Relaxed structures from a DFT study of the intrinsic stacking fault on (111) in a random zinc-blende Cd0.75Hg0.25Te alloy

They can include metastable forms and reference structures, such as a clean host or a free molecule. Learned potentials proposed many of the starting structures, and made any amorphous part.

The alloy (54 Cd, 18 Hg and 72 Te atoms), relaxed in r2SCAN:
144
Lattice="13.919 -8.0361 0 0 16.0723 0 -2.3198 1.3394 22.7484" pbc="T T T"
Cd 9.282 -5.357 0.487
Cd 2.32 -1.339 0.485
Hg 6.959 -1.341 0.492
Hg 11.6 -1.34 0.492
Cd 0.001 2.678 0.488
Cd 4.638 2.68 0.487
Hg 9.277 2.677 0.491
Cd 2.321 6.696 0.488
Cd 6.961 6.697 0.487
Cd 11.598 6.696 0.486
Cd -0.002 10.715 0.486
Cd 4.64 10.714 0.484
Te 9.281 -5.357 3.332
Te 2.321 -1.333 3.331
Te 6.955 -1.342 3.343
Te 11.604 -1.341 3.342
Te 0.001 2.679 3.333
Te 4.639 2.68 3.332
Te 9.274 2.678 3.341
Te 2.32 6.697 3.333
Te 6.96 6.697 3.332
Te 11.6 6.703 3.331
Te 0 10.712 3.332
Te 4.644 10.714 3.33
Cd 11.599 -4.021 4.281
Cd 0.001 -0.001 4.28
Cd 4.64 0.004 4.282
Hg 9.279 -0.002 4.292
Cd 2.32 4.019 4.279
Cd 6.955 4.02 4.282
Hg 11.597 4.018 4.286
Cd 0.004 8.039 4.283
Cd 4.639 8.038 4.277
Cd 9.278 8.037 4.278
Hg 2.319 12.055 4.288
Cd 6.961 12.05 4.281
Te 6.962 -4.012 7.12
Te 11.6 -4.019 7.121
Te 0.001 0.002 7.12
Te 4.635 -0.002 7.12
Te 9.285 -0.004 7.137
Te 2.318 4.019 7.12
Te 6.957 4.024 7.12
Te 11.598 4.019 7.134
Te -0.006 8.032 7.121
Te 4.64 8.03 7.116
Te 9.287 8.032 7.117
Te 2.321 12.061 7.131
Cd 11.6 -6.698 8.067
Cd 4.645 -2.678 8.069
Cd 9.282 -2.685 8.073
Cd 2.322 1.341 8.066
Hg 6.959 1.34 8.076
Cd 11.603 1.343 8.074
Cd 0.001 5.356 8.07
Cd 4.636 5.353 8.071
Cd 9.276 5.357 8.069
Hg 2.322 9.375 8.07
Hg 6.961 9.373 8.067
Cd -0.002 13.399 8.065
Te 11.601 -6.694 10.906
Te 4.652 -2.685 10.907
Te 9.284 -2.68 10.912
Te 2.316 1.34 10.906
Te 6.964 1.336 10.921
Te 11.6 1.34 10.914
Te 0.001 5.356 10.91
Te 4.639 5.364 10.908
Te 9.271 5.353 10.907
Te 2.321 9.375 10.92
Te 6.962 9.375 10.917
Te 0.002 13.386 10.905
Cd 9.284 -5.36 11.854
Hg 2.324 -1.343 11.856
Cd 6.963 -1.342 11.86
Cd 11.602 -1.34 11.856
Cd -0.002 2.676 11.856
Hg 4.636 2.679 11.86
Cd 9.282 2.68 11.861
Cd 2.318 6.694 11.858
Cd 6.96 6.697 11.857
Hg 11.599 6.693 11.858
Cd 0 10.713 11.86
Cd 4.642 10.713 11.856
Te 9.274 -5.353 14.694
Te 2.326 -1.342 14.701
Te 6.96 -1.339 14.699
Te 11.597 -1.326 14.695
Te 0.004 2.683 14.694
Te 4.637 2.681 14.709
Te 9.276 2.682 14.7
Te 2.317 6.699 14.698
Te 6.949 6.695 14.696
Te 11.598 6.694 14.701
Te -0.003 10.716 14.699
Te 4.638 10.716 14.698
Cd 6.956 -4.017 15.646
Hg 11.6 -4.015 15.642
Hg 0 0.001 15.646
Cd 4.643 0.001 15.642
Cd 9.275 0.003 15.647
Cd 2.317 4.023 15.648
Cd 6.959 4.019 15.646
Cd 11.598 4.017 15.646
Cd 0 8.038 15.647
Cd 4.636 8.04 15.646
Hg 9.277 8.038 15.645
Cd 2.317 12.053 15.641
Te 6.968 -4.023 18.483
Te 11.601 -4.017 18.491
Te 0 0.006 18.493
Te 4.634 0 18.483
Te 9.285 -0.003 18.485
Te 2.32 4.018 18.487
Te 6.959 4.027 18.486
Te 11.591 4.014 18.485
Te 0 8.035 18.486
Te 4.64 8.038 18.485
Te 9.279 8.036 18.494
Te 2.315 12.045 18.481
Cd 11.597 -6.695 19.435
Cd 9.279 -2.676 19.435
Cd 2.323 1.34 19.439
Hg 6.957 1.34 19.437
Cd 11.6 1.338 19.438
Cd 0.001 5.357 19.436
Cd 4.638 5.359 19.436
Cd 9.279 5.357 19.44
Cd 2.319 9.371 19.439
Cd 6.957 9.375 19.437
Hg -0.002 13.394 19.439
Hg 4.638 13.39 19.433
Te 11.599 -6.696 22.283
Te 9.281 -2.686 22.28
Te 2.315 1.344 22.283
Te 6.959 1.337 22.287
Te 11.606 1.343 22.282
Te -0.001 5.358 22.283
Te 4.633 5.361 22.281
Te 9.283 5.36 22.284
Te 2.32 9.374 22.284
Te 6.959 9.375 22.283
Te 0.001 13.394 22.293
Te 4.641 13.388 22.285

The alloy (54 Cd, 18 Hg and 72 Te atoms), relaxed in r2SCAN:
144
Lattice="13.919 -8.0361 0 0 16.0723 0 0 -2.6787 22.7482" pbc="T T T"
Hg 9.278 -5.359 0.492
Cd 2.321 -1.338 0.488
Cd 6.959 -1.337 0.487
Hg 11.599 -1.341 0.493
Hg -0.001 2.677 0.491
Cd 4.639 2.679 0.487
Cd 9.281 2.682 0.487
Cd 2.32 6.699 0.486
Cd 6.958 6.696 0.485
Cd 11.6 6.697 0.488
Cd -0.001 10.714 0.487
Cd 4.642 10.713 0.484
Te 9.276 -5.361 3.342
Te 2.322 -1.34 3.334
Te 6.96 -1.339 3.333
Te 11.595 -1.341 3.342
Te 0.007 2.675 3.342
Te 4.641 2.678 3.333
Te 9.281 2.678 3.333
Te 2.32 6.693 3.331
Te 6.965 6.694 3.33
Te 11.602 6.696 3.333
Te 0.001 10.719 3.332
Te 4.642 10.72 3.33
Cd 6.961 -4.016 4.282
Hg 11.6 -4.022 4.29
Cd 0.001 -0.003 4.281
Cd 4.64 0 4.28
Cd 9.276 0 4.282
Cd 2.325 4.019 4.283
Cd 6.96 4.019 4.277
Cd 11.599 4.018 4.279
Hg 0 8.034 4.287
Hg 4.639 8.035 4.287
Cd 9.282 8.031 4.28
Cd 2.322 12.051 4.28
Te 6.956 -4.022 7.12
Te 11.606 -4.023 7.135
Te 0.002 -0.002 7.122
Te 4.639 -0.001 7.121
Te 9.278 0.004 7.121
Te 2.314 4.013 7.121
Te 6.96 4.011 7.117
Te 11.608 4.012 7.117
Te 0 8.036 7.134
Te 4.642 8.041 7.13
Te 9.283 8.041 7.119
Te 2.322 12.054 7.12
Cd 11.602 -6.704 8.073
Cd 4.642 -2.678 8.066
Hg 9.28 -2.679 8.076
Cd 2.321 1.337 8.07
Cd 6.957 1.334 8.071
Cd 11.597 1.338 8.069
Cd 0.004 5.359 8.074
Hg 4.642 5.356 8.07
Hg 9.281 5.355 8.067
Cd 2.319 9.379 8.065
Cd 6.966 9.375 8.069
Cd 0.002 13.392 8.068
Te 11.602 -6.696 10.913
Te 4.634 -2.676 10.906
Te 9.282 -2.68 10.921
Te 2.319 1.34 10.91
Te 6.957 1.349 10.908
Te 11.59 1.337 10.907
Te -0.001 5.36 10.914
Te 4.64 5.359 10.92
Te 9.281 5.36 10.917
Te 2.32 9.37 10.905
Te 6.97 9.371 10.907
Te 0 13.398 10.906
Cd 9.281 -5.359 11.86
Cd 2.317 -1.339 11.857
Hg 6.955 -1.337 11.858
Cd 11.601 -1.336 11.86
Cd 0.002 2.68 11.857
Cd 4.636 2.678 11.858
Cd 9.278 2.681 11.856
Cd 2.319 6.697 11.86
Cd 6.96 6.697 11.857
Cd 11.603 6.696 11.855
Hg -0.001 10.713 11.858
Hg 4.643 10.713 11.855
Te 9.281 -5.36 14.699
Te 2.325 -1.336 14.695
Te 6.958 -1.339 14.707
Te 11.597 -1.339 14.7
Te -0.001 2.69 14.696
Te 4.638 2.679 14.699
Te 9.269 2.675 14.695
Te 2.318 6.696 14.699
Te 6.96 6.696 14.699
Te 11.594 6.7 14.695
Te 0.001 10.71 14.701
Te 4.647 10.71 14.7
Cd 6.964 -4.019 15.639
Cd 11.596 -4.016 15.648
Hg 0.001 0.002 15.645
Cd 4.639 0.003 15.648
Cd 9.279 0 15.643
Cd 2.321 4.018 15.647
Cd 6.956 4.019 15.646
Hg 11.598 4.018 15.644
Cd -0.001 8.033 15.646
Cd 4.638 8.033 15.641
Cd 9.276 8.036 15.648
Hg 2.322 12.054 15.645
Te 6.952 -4.015 18.479
Te 11.603 -4.018 18.486
Te -0.001 0.003 18.494
Te 4.64 0.001 18.487
Te 9.278 0.012 18.482
Te 13.91 -0.003 18.485
Te 2.318 4.019 18.487
Te 6.957 4.02 18.486
Te 11.598 4.02 18.493
Te 4.634 8.029 18.481
Te 9.284 8.033 18.486
Te 2.32 12.061 18.492
Cd 11.596 -6.693 19.437
Cd 4.641 -2.676 19.441
Hg 9.275 -2.675 19.435
Cd 2.32 1.341 19.435
Cd 6.957 1.341 19.437
Cd 11.599 1.341 19.44
Cd -0.001 5.358 19.44
Cd 4.638 5.355 19.441
Cd 9.276 5.358 19.435
Cd 13.916 5.36 19.433
Hg 2.317 9.377 19.436
Hg 6.956 9.374 19.433
Te 11.599 -6.698 22.284
Te 4.639 -2.678 22.285
Te 9.275 -2.675 22.286
Te 2.326 1.343 22.281
Te 6.959 1.338 22.283
Te 11.6 1.34 22.285
Te 9.28 5.35 22.281
Te 0.005 5.36 22.284
Te 4.641 5.357 22.285
Te 2.32 9.376 22.291
Te 6.956 9.38 22.285
Te 0.001 13.386 22.281

The alloy (54 Cd, 18 Hg and 72 Te atoms), relaxed in r2SCAN:
144
Lattice="13.919 -8.0361 0 0 16.0723 0 2.3198 1.3394 22.7483" pbc="T T T"
Cd 13.919 -5.357 0.488
Cd 6.958 -1.34 0.484
Hg 11.596 -1.342 0.493
Cd 4.639 2.679 0.487
Cd 9.278 2.681 0.487
Hg 13.919 2.677 0.493
Hg 2.319 6.697 0.491
Cd 6.96 6.694 0.487
Cd 11.6 6.696 0.487
Cd 4.641 10.715 0.484
Cd 9.279 10.713 0.484
Cd 2.318 14.735 0.486
Te 13.921 -5.358 3.332
Te 6.962 -1.334 3.331
Te 11.596 -1.343 3.343
Te 4.641 2.678 3.333
Te 9.279 2.679 3.332
Te 13.914 2.678 3.342
Te 2.326 6.694 3.341
Te 6.961 6.697 3.333
Te 11.601 6.697 3.333
Te 4.64 10.712 3.331
Te 9.284 10.713 3.33
Te 2.321 14.738 3.332
Cd 11.602 -4.023 4.28
Cd 4.642 -0.002 4.28
Cd 9.28 0.004 4.282
Hg 13.921 -0.003 4.291
Cd 2.321 4.015 4.281
Cd 6.96 4.019 4.279
Cd 11.595 4.02 4.282
Cd 4.644 8.038 4.283
Cd 9.28 8.038 4.277
Cd 13.919 8.036 4.278
Hg 2.319 12.053 4.288
Hg 6.959 12.054 4.288
Te 11.603 -4.013 7.119
Te 4.642 0.001 7.12
Te 9.276 -0.003 7.12
Te 13.926 -0.004 7.136
Te 2.322 4.017 7.121
Te 6.959 4.018 7.12
Te 11.598 4.023 7.121
Te 4.634 8.032 7.121
Te 9.28 8.029 7.117
Te 13.928 8.031 7.117
Te 2.32 12.055 7.135
Te 6.962 12.06 7.131
Cd 9.286 -2.679 8.069
Cd 13.923 -2.685 8.073
Cd 2.322 1.338 8.067
Cd 6.962 1.341 8.066
Hg 11.599 1.339 8.076
Cd 4.641 5.356 8.07
Cd 9.277 5.353 8.071
Cd 13.917 5.357 8.069
Cd 2.324 9.378 8.074
Hg 6.962 9.374 8.071
Hg 11.601 9.374 8.067
Cd 4.639 13.398 8.065
Te 9.289 -2.685 10.907
Te 13.921 -2.68 10.912
Te 2.319 1.342 10.906
Te 6.952 1.34 10.905
Te 11.601 1.336 10.921
Te 4.638 5.356 10.91
Te 9.275 5.365 10.908
Te 13.908 5.352 10.908
Te 2.318 9.376 10.914
Te 6.958 9.375 10.92
Te 11.599 9.375 10.916
Te 4.639 13.386 10.906
Cd 13.921 -5.36 11.854
Hg 6.961 -1.343 11.855
Cd 11.6 -1.343 11.86
Cd 4.636 2.677 11.856
Hg 9.273 2.679 11.858
Cd 13.92 2.68 11.861
Cd 2.32 6.696 11.857
Cd 6.954 6.694 11.858
Cd 11.597 6.697 11.856
Cd 4.637 10.713 11.861
Cd 9.279 10.713 11.856
Hg 2.317 14.729 11.859
Te 13.915 -5.352 14.694
Te 6.968 -1.341 14.7
Te 11.602 -1.339 14.699
Te 4.647 2.684 14.694
Te 9.279 2.681 14.708
Te 13.919 2.682 14.7
Te 2.321 6.711 14.696
Te 6.96 6.7 14.699
Te 11.592 6.696 14.695
Te 4.64 10.717 14.701
Te 9.281 10.716 14.698
Te 2.322 14.731 14.702
Cd 11.598 -4.017 15.647
Hg 4.643 0.002 15.645
Cd 9.285 0.001 15.64
Cd 13.917 0.004 15.647
Hg 2.322 4.022 15.642
Cd 6.96 4.023 15.647
Cd 11.601 4.02 15.643
Cd 4.642 8.038 15.649
Cd 9.279 8.039 15.646
Hg 13.919 8.039 15.644
Cd 2.321 12.054 15.649
Cd 6.96 12.054 15.642
Te 11.605 -4.023 18.484
Te 4.639 0.007 18.492
Te 9.272 0.001 18.481
Te 13.922 -0.002 18.485
Te 2.319 4.02 18.49
Te 6.96 4.019 18.487
Te 11.597 4.028 18.482
Te 4.639 8.036 18.488
Te 9.279 8.037 18.485
Te 13.918 8.037 18.493
Te 6.956 12.047 18.481
Te 2.312 12.051 18.487
Hg 9.276 -2.682 19.436
Cd 13.916 -2.675 19.435
Cd 2.316 1.341 19.435
Cd 6.961 1.342 19.44
Hg 11.595 1.341 19.434
Cd 4.64 5.358 19.434
Cd 9.277 5.359 19.438
Cd 13.919 5.358 19.438
Cd 2.319 9.375 19.438
Cd 6.958 9.371 19.438
Cd 11.596 9.375 19.437
Hg 4.637 13.395 19.439
Te 9.281 -2.678 22.29
Te 13.919 -2.686 22.28
Te 2.319 1.339 22.283
Te 6.959 1.34 22.284
Te 11.594 1.343 22.286
Te 4.639 5.35 22.28
Te 9.277 5.357 22.283
Te 13.913 5.361 22.282
Te 2.318 9.373 22.284
Te 6.966 9.378 22.282
Te 11.599 9.373 22.284
Te 4.643 13.396 22.291

The alloy (54 Cd, 18 Hg and 72 Te atoms), relaxed in r2SCAN:
144
Lattice="13.919 -8.0361 0 0 16.0723 0 0 -2.6787 22.7483" pbc="T T T"
Cd 11.6 -6.697 0.477
Cd 4.639 -2.675 0.477
Hg 9.278 -2.68 0.476
Cd 2.32 1.339 0.479
Cd 6.957 1.343 0.478
Hg 11.599 1.341 0.474
Hg 0.001 5.357 0.472
Cd 4.642 5.359 0.478
Cd 9.279 5.36 0.478
Cd 2.322 9.374 0.476
Cd 6.96 9.372 0.475
Cd 0 13.398 0.478
Te 11.601 -6.704 3.321
Te 4.642 -2.678 3.324
Te 9.279 -2.677 3.33
Te 2.321 1.34 3.324
Te 6.96 1.339 3.324
Te 11.595 1.343 3.327
Te 0.004 5.356 3.323
Te 4.641 5.354 3.323
Te 9.28 5.357 3.323
Te 2.321 9.381 3.321
Te 6.968 9.38 3.32
Te 0.002 13.393 3.324
Cd 6.962 -4.016 4.276
Hg 11.602 -4.019 4.281
Cd 0.003 -0.001 4.275
Cd 4.64 0 4.273
Cd 9.28 0 4.275
Cd 2.323 4.019 4.275
Cd 6.961 4.02 4.273
Cd 11.6 4.022 4.273
Hg 0 8.035 4.278
Hg 4.642 8.038 4.28
Cd 9.28 8.034 4.274
Cd 2.322 12.057 4.277
Te 6.957 -4.022 7.12
Te 11.605 -4.023 7.132
Te 0.003 -0.001 7.12
Te 4.639 0 7.12
Te 9.278 0.002 7.121
Te 2.316 4.014 7.12
Te 6.961 4.012 7.119
Te 11.606 4.014 7.118
Te -0.001 8.035 7.132
Te 4.641 8.039 7.13
Te 9.282 8.038 7.118
Te 2.322 12.055 7.121
Cd 11.601 -6.704 8.07
Cd 4.643 -2.678 8.066
Hg 9.28 -2.681 8.08
Cd 2.322 1.338 8.069
Cd 6.958 1.334 8.07
Cd 11.597 1.338 8.069
Cd 0.003 5.358 8.072
Hg 4.642 5.356 8.076
Hg 9.28 5.355 8.074
Cd 2.318 9.378 8.064
Cd 6.965 9.373 8.068
Cd 0.001 13.393 8.068
Te 11.602 -6.698 10.91
Te 4.634 -2.678 10.905
Te 9.283 -2.682 10.923
Te 2.319 1.338 10.909
Te 6.957 1.346 10.908
Te 11.59 1.335 10.907
Te -0.001 5.357 10.912
Te 4.639 5.356 10.923
Te 9.281 5.357 10.921
Te 2.32 9.368 10.905
Te 6.969 9.368 10.907
Te 0 13.397 10.906
Cd 9.281 -5.362 11.859
Cd 2.317 -1.341 11.857
Hg 6.954 -1.339 11.859
Cd 11.601 -1.337 11.86
Cd 0.002 2.678 11.855
Cd 4.636 2.675 11.859
Cd 9.279 2.678 11.858
Cd 2.317 6.695 11.86
Cd 6.96 6.696 11.859
Cd 11.604 6.696 11.855
Hg -0.001 10.712 11.859
Hg 4.642 10.711 11.855
Te 9.281 -5.357 14.699
Te 2.325 -1.333 14.695
Te 6.958 -1.337 14.708
Te 11.598 -1.336 14.699
Te -0.001 2.693 14.695
Te 4.638 2.682 14.7
Te 9.27 2.678 14.697
Te 2.317 6.699 14.699
Te 6.959 6.699 14.7
Te 11.594 6.703 14.695
Te 0 10.714 14.701
Te 4.646 10.713 14.7
Cd 6.963 -4.017 15.64
Cd 11.596 -4.014 15.645
Hg 0.001 0.005 15.644
Cd 4.639 0.005 15.648
Cd 9.28 0.002 15.644
Cd 2.32 4.021 15.648
Cd 6.957 4.022 15.648
Hg 11.598 4.022 15.645
Cd -0.001 8.036 15.647
Cd 4.637 8.036 15.642
Cd 9.276 8.039 15.648
Hg 2.321 12.057 15.647
Te 6.952 -4.02 18.481
Te 11.601 -4.021 18.483
Te -0.001 0.001 18.493
Te 4.641 -0.002 18.488
Te 9.279 0.009 18.483
Te 13.91 -0.006 18.485
Te 2.318 4.016 18.487
Te 6.958 4.018 18.487
Te 11.598 4.019 18.494
Te 4.632 8.025 18.481
Te 9.283 8.031 18.485
Te 2.319 12.059 18.493
Cd 11.595 -6.694 19.432
Cd 4.642 -2.679 19.437
Hg 9.274 -2.679 19.432
Cd 13.916 -2.682 19.433
Cd 2.321 1.338 19.429
Cd 6.958 1.34 19.434
Cd 11.599 1.34 19.433
Cd 4.637 5.351 19.437
Cd 9.276 5.356 19.433
Cd 13.917 5.359 19.431
Hg 2.315 9.375 19.435
Hg 6.953 9.37 19.431
Te 11.598 -6.702 22.271
Te 4.641 -2.678 22.276
Te 9.274 -2.676 22.276
Te 2.331 1.334 22.27
Te 6.962 1.34 22.274
Te 11.6 1.352 22.272
Te 0.005 5.362 22.271
Te 4.64 5.356 22.276
Te 9.28 5.359 22.274
Te 2.319 9.376 22.284
Te 6.951 9.371 22.276
Te 0.002 13.396 22.274

The alloy (54 Cd, 18 Hg and 72 Te atoms), relaxed in r2SCAN:
144
Lattice="13.919 -8.0361 0 0 16.0723 0 2.3198 1.3394 22.7484" pbc="T T T"
Hg 9.278 -2.681 0.474
Hg 13.921 -2.681 0.47
Cd 2.32 1.338 0.478
Cd 6.957 1.342 0.478
Hg 11.599 1.34 0.476
Cd 4.642 5.358 0.478
Cd 9.278 5.358 0.478
Cd 13.919 5.36 0.477
Cd 2.32 9.374 0.476
Cd 6.96 9.372 0.478
Cd 11.6 9.373 0.48
Cd 4.639 13.395 0.474
Te 9.288 -2.674 3.328
Te 13.921 -2.686 3.323
Te 2.321 1.338 3.323
Te 6.961 1.34 3.323
Te 11.599 1.341 3.329
Te 4.64 5.359 3.323
Te 9.278 5.357 3.323
Te 13.913 5.36 3.322
Te 2.325 9.373 3.322
Te 6.96 9.373 3.324
Te 11.6 9.373 3.324
Te 4.641 13.398 3.321
Cd 11.601 -4.024 4.273
Cd 4.641 0.001 4.276
Cd 9.281 0.004 4.275
Hg 13.922 -0.003 4.281
Cd 2.323 4.017 4.273
Cd 6.958 4.018 4.273
Cd 11.599 4.017 4.275
Cd 4.642 8.037 4.278
Cd 9.279 8.038 4.273
Cd 13.92 8.037 4.273
Hg 2.32 12.054 4.279
Hg 6.965 12.058 4.282
Te 11.602 -4.015 7.119
Te 4.642 0.001 7.12
Te 9.277 -0.003 7.12
Te 13.925 -0.004 7.132
Te 2.322 4.018 7.119
Te 6.959 4.018 7.119
Te 11.598 4.021 7.12
Te 4.636 8.033 7.122
Te 9.281 8.031 7.119
Te 13.926 8.033 7.118
Te 2.319 12.055 7.131
Te 6.961 12.058 7.132
Cd 9.285 -2.68 8.069
Cd 13.922 -2.685 8.071
Cd 2.321 1.34 8.067
Cd 6.963 1.34 8.066
Hg 11.6 1.338 8.08
Cd 4.642 5.356 8.069
Cd 9.278 5.353 8.07
Cd 13.916 5.357 8.068
Cd 2.324 9.378 8.071
Hg 6.962 9.374 8.077
Hg 11.601 9.374 8.075
Cd 4.638 13.397 8.064
Te 9.29 -2.685 10.907
Te 13.922 -2.679 10.91
Te 2.321 1.343 10.906
Te 6.954 1.34 10.905
Te 11.603 1.337 10.923
Te 4.64 5.357 10.909
Te 9.277 5.365 10.908
Te 13.91 5.354 10.906
Te 2.319 9.377 10.911
Te 6.959 9.375 10.924
Te 11.601 9.376 10.921
Te 4.64 13.387 10.905
Cd 13.924 -5.358 11.855
Hg 6.962 -1.342 11.856
Cd 11.601 -1.343 11.859
Cd 4.637 2.677 11.857
Hg 9.274 2.68 11.859
Cd 13.922 2.682 11.859
Cd 2.322 6.697 11.854
Cd 6.956 6.693 11.859
Cd 11.599 6.697 11.858
Cd 4.637 10.715 11.86
Cd 9.28 10.715 11.859
Hg 2.318 14.73 11.859
Te 13.913 -5.353 14.695
Te 6.964 -1.344 14.701
Te 11.599 -1.341 14.699
Te 4.644 2.682 14.694
Te 9.276 2.679 14.708
Te 13.916 2.68 14.699
Te 2.318 6.708 14.694
Te 6.957 6.698 14.7
Te 11.588 6.694 14.696
Te 4.636 10.715 14.7
Te 9.277 10.714 14.701
Te 2.318 14.73 14.702
Cd 11.595 -4.018 15.648
Hg 4.64 0 15.647
Cd 9.282 -0.001 15.641
Cd 13.914 0.002 15.645
Hg 2.32 4.021 15.643
Cd 6.958 4.021 15.648
Cd 11.598 4.018 15.644
Cd 4.639 8.037 15.647
Cd 9.276 8.038 15.648
Hg 13.917 8.038 15.645
Cd 2.317 12.052 15.647
Cd 6.955 12.052 15.643
Te 11.605 -4.021 18.485
Te 4.64 0.007 18.494
Te 9.274 0 18.481
Te 13.923 0 18.483
Te 2.321 4.021 18.491
Te 6.963 4.019 18.487
Te 11.599 4.029 18.483
Te 4.639 8.036 18.487
Te 9.28 8.038 18.487
Te 13.919 8.039 18.494
Te 6.954 12.046 18.482
Te 2.312 12.051 18.486
Hg 9.275 -2.683 19.433
Cd 13.918 -2.674 19.43
Cd 2.318 1.343 19.432
Cd 6.963 1.341 19.436
Hg 11.595 1.342 19.432
Cd 4.642 5.358 19.429
Cd 9.279 5.36 19.434
Cd 13.919 5.359 19.433
Cd 2.318 9.375 19.434
Cd 6.958 9.372 19.436
Cd 11.597 9.377 19.435
Hg 4.636 13.395 19.437
Te 9.272 -2.684 22.278
Te 13.919 -2.686 22.268
Te 2.321 1.341 22.274
Te 6.961 1.34 22.275
Te 11.594 1.342 22.275
Te 4.651 5.351 22.269
Te 9.281 5.358 22.274
Te 13.919 5.368 22.271
Te 2.324 9.378 22.272
Te 6.959 9.374 22.275
Te 11.599 9.376 22.275
Te 4.638 13.393 22.285

The alloy (54 Cd, 18 Hg and 72 Te atoms), relaxed in r2SCAN:
144
Lattice="13.919 -8.0361 0 0 16.0723 0 -2.3198 1.3394 22.7483" pbc="T T T"
Cd 11.601 -6.699 0.479
Cd 4.639 -2.677 0.475
Hg 9.279 -2.682 0.473
Cd 2.321 1.337 0.479
Cd 6.959 1.341 0.479
Hg 11.6 1.34 0.473
Hg 0.003 5.355 0.473
Cd 4.643 5.357 0.478
Cd 9.28 5.358 0.477
Cd 2.323 9.374 0.479
Cd 6.961 9.371 0.478
Cd 0.001 13.395 0.475
Te 11.601 -6.698 3.324
Te 4.648 -2.674 3.321
Te 9.282 -2.685 3.327
Te 2.322 1.339 3.324
Te 6.959 1.341 3.324
Te 11.604 1.338 3.325
Te 0.001 5.359 3.328
Te 4.64 5.358 3.323
Te 9.273 5.361 3.321
Te 2.322 9.373 3.324
Te 6.961 9.375 3.324
Te 0.002 13.399 3.321
Cd 11.603 -4.02 4.274
Cd 0.002 0.001 4.276
Cd 4.643 0.001 4.275
Hg 9.284 -0.001 4.282
Cd 2.32 4.018 4.272
Cd 6.96 4.015 4.275
Hg 11.598 4.017 4.278
Cd 0.006 8.038 4.277
Cd 4.641 8.038 4.274
Cd 9.28 8.038 4.273
Hg 2.323 12.057 4.282
Cd 6.96 12.051 4.275
Te 6.961 -4.015 7.12
Te 11.601 -4.018 7.121
Te 0.001 0.002 7.12
Te 4.636 -0.003 7.119
Te 9.283 -0.003 7.133
Te 2.319 4.019 7.119
Te 6.957 4.022 7.12
Te 11.597 4.019 7.131
Te -0.005 8.034 7.121
Te 4.64 8.031 7.12
Te 9.285 8.033 7.118
Te 2.32 12.059 7.131
Cd 11.6 -6.697 8.068
Cd 4.644 -2.679 8.069
Cd 9.281 -2.684 8.071
Cd 2.323 1.341 8.066
Hg 6.958 1.339 8.079
Cd 11.601 1.343 8.072
Cd 0.001 5.357 8.07
Cd 4.637 5.353 8.07
Cd 9.275 5.357 8.068
Hg 2.321 9.375 8.077
Hg 6.96 9.374 8.075
Cd -0.003 13.398 8.064
Te 11.599 -6.693 10.906
Te 4.649 -2.684 10.907
Te 9.281 -2.678 10.91
Te 2.313 1.341 10.905
Te 6.962 1.337 10.922
Te 11.597 1.341 10.912
Te -0.001 5.357 10.91
Te 4.636 5.365 10.908
Te 9.269 5.354 10.907
Te 2.318 9.376 10.924
Te 6.96 9.376 10.921
Te -0.001 13.387 10.904
Cd 9.283 -5.358 11.855
Cd 6.961 -1.343 11.859
Cd 11.6 -1.339 11.855
Cd -0.003 2.677 11.857
Hg 4.634 2.68 11.859
Cd 9.281 2.682 11.86
Cd 2.316 6.694 11.859
Cd 6.958 6.697 11.858
Hg 11.597 6.694 11.859
Cd -0.004 10.715 11.86
Cd 4.639 10.715 11.859
Hg 2.321 14.73 11.855
Te 9.276 -5.353 14.695
Te 2.327 -1.344 14.701
Te 6.962 -1.341 14.699
Te 11.6 -1.328 14.694
Te 0.007 2.682 14.695
Te 4.639 2.679 14.708
Te 9.279 2.68 14.699
Te 2.32 6.697 14.7
Te 6.952 6.694 14.697
Te 11.601 6.693 14.702
Te -0.001 10.715 14.699
Te 4.641 10.714 14.7
Cd 6.958 -4.018 15.647
Hg 11.602 -4.016 15.643
Hg 0.003 0 15.647
Cd 4.645 -0.001 15.641
Cd 9.277 0.002 15.645
Cd 2.32 4.021 15.648
Cd 6.961 4.018 15.645
Cd 11.599 4.016 15.647
Cd 0.002 8.037 15.647
Cd 4.639 8.038 15.648
Hg 9.28 8.037 15.645
Cd 2.318 12.052 15.642
Te 6.963 -4.02 18.485
Te 11.598 -4.015 18.491
Te -0.002 0.006 18.494
Te 4.631 0 18.481
Te 9.28 0 18.483
Te 2.32 4.018 18.488
Te 6.957 4.028 18.484
Te 11.588 4.015 18.486
Te -0.002 8.036 18.486
Te 4.638 8.038 18.487
Te 9.277 8.039 18.494
Te 2.311 12.046 18.481
Cd 11.595 -6.693 19.431
Cd 9.276 -2.674 19.43
Cd 2.32 1.341 19.437
Hg 6.953 1.341 19.434
Cd 11.596 1.338 19.432
Cd 0 5.358 19.43
Cd 4.637 5.359 19.434
Cd 9.277 5.359 19.434
Cd 2.317 9.371 19.436
Cd 6.955 9.377 19.434
Hg -0.006 13.394 19.437
Hg 4.632 13.389 19.43
Te 11.601 -6.695 22.274
Te 9.282 -2.686 22.269
Te 2.322 1.339 22.275
Te 6.956 1.339 22.278
Te 11.607 1.341 22.269
Te 0.012 5.351 22.27
Te 4.642 5.357 22.274
Te 9.28 5.368 22.273
Te 2.321 9.373 22.275
Te 6.961 9.376 22.274
Te 0 13.392 22.286
Te 4.633 13.387 22.275
